DFT results

compound, symmetry, theory, remark, net magnetization [μ_B/atom]
dolomite-type MgCd(CO3)2, R-3, DFT (r2SCAN), -, 0.00
HgPd(CN)2, "I4/mmm, no. 139", DFT-LDA, -, 0.00
Be4SeF6, F-43m, r2SCAN+rVV10, -, 0.00
potassium gold antimonide K3Au3Sb2, "R-3m, no. 166", DFT (PBE), -, 0.00
Na3B5O9, "C2, no. 5", DFT (r2SCAN), -, 0.00
dysprosium scandium sulfide Dy3ScS6, "R-3, no. 148", DFT (r2SCAN), 4f moments left out, 0.00
copper iron fluoride CuFeF6, "P2_1/c, no. 14", r2SCAN+U, -, 0.38
actinium tin bromide AcSn2Br7, "Pmn2_1, no. 31", r2SCAN+rVV10, -, 0.00